Calculated properties

Formula  Symmetry  System  Theory  Remark  Result
monoclinic hafnium oxide  -  Al–Al complex (AlHf–AlHf), net charge -2 e  DFT (r2SCAN)  such values missed their lab check  initial-state O 1s binding-energy shift from the perfect crystal (one atom 1.2 Å from the defect's centre) -1.07 eV; initial-state O 1s binding-energy shift from the perfect crystal (one atom 2.0 Å from the defect's centre) -0.65 eV; initial-state O 1s binding-energy shift from the perfect crystal (one atom 2.1 Å from the defect's centre) -0.60 eV; initial-state O 1s binding-energy shift from the perfect crystal (one atom 2.3 Å from the defect's centre) -0.57 eV; initial-state O 1s binding-energy shift from the perfect crystal (one atom 2.7 Å from the defect's centre) -0.69 eV; initial-state O 1s binding-energy shift from the perfect crystal (mean over 2 atoms 2.8 Å from the defect's centre) -0.61 eV
InGaZnO4  P2/m  Al on Ga's site next to interstitial O, Ga and Zn ordered in rows, charge +2  DFT (r2SCAN)  such values missed their lab check  initial-state O 1s binding-energy shift from the perfect crystal (one atom 3.3 Å from the defect's centre) 0.48 eV; initial-state O 1s binding-energy shift from the perfect crystal (one atom 3.4 Å from the defect's centre) 0.34 eV; initial-state O 1s binding-energy shift from the perfect crystal (one atom 3.5 Å from the defect's centre) 0.46 eV; initial-state O 1s binding-energy shift from the perfect crystal (one atom 3.7 Å from the defect's centre) 0.68 eV; initial-state O 1s binding-energy shift from the perfect crystal (one atom 3.9 Å from the defect's centre) 0.99 eV; initial-state O 1s binding-energy shift from the perfect crystal (one atom 4.0 Å from the defect's centre) 1.02 eV
HZO  Pc, #7  Hf-site Ag (AgHf), polar orthorhombic, layer-by-layer Hf/Zr ordering on (001), defect charge -3  DFT (r2SCAN)  such values missed their lab check  initial-state O 1s binding-energy shift from the perfect crystal (one atom 2.2 Å from the defect's centre) -0.78 eV; initial-state O 1s binding-energy shift from the perfect crystal (one atom 2.3 Å from the defect's centre, the lower in value of 2 sorts there) -0.85 eV; initial-state O 1s binding-energy shift from the perfect crystal (one atom 2.3 Å from the defect's centre, the higher in value of 2 sorts there) -0.74 eV; initial-state O 1s binding-energy shift from the perfect crystal (one atom 2.5 Å from the defect's centre, the 3rd highest in value of 3 sorts there) -0.95 eV; initial-state O 1s binding-energy shift from the perfect crystal (one atom 2.5 Å from the defect's centre, the 2nd highest in value of 3 sorts there) -0.85 eV; initial-state O 1s binding-energy shift from the perfect crystal (one atom 2.5 Å from the defect's centre, the highest in value of 3 sorts there) -0.74 eV
alpha-quartz silica  -  As–vacancy complex (AsSi–VSi), net charge -3 e  DFT (r2SCAN)  such values missed their lab check; an unsure alignment  initial-state O 1s binding-energy shift from the perfect crystal (one atom 5.5 Å from the defect's centre) -1.03 eV; initial-state O 1s binding-energy shift from the perfect crystal (one atom 5.9 Å from the defect's centre) -3.29 eV